At the SCAN level, BaCaZnBi2 (Cmc21) (remark: doubtful: it includes the strain energy of another functional's geometry) shows a ΔE_f of -0.83 eV/atom.
At the HSE06 level, Sc7In (Fm-3m) shows a ΔE_f of -0.12 eV/atom.
According to HSE06, Pt2CuIn (Cmmm) (remark: doubtful: it includes the strain energy of another functional's geometry) has a ΔE_f of -0.46 eV/atom.
According to PBEsol, RbLaPbF6 (P3) has a ΔE_f of -3.25 eV/atom.